{"compound": "As2Ba2O8Sr", "space_group": "R-3m", "method": "vdW-DF3-opt2", "harmonic mean of the directional hole effective masses [m_0]": 2.514}
{"compound": "CrW4", "space_group": "I4/m", "method": "r2SCAN", "N(E) within ~0.2 eV of EF [states/eV per atom]": 0.479}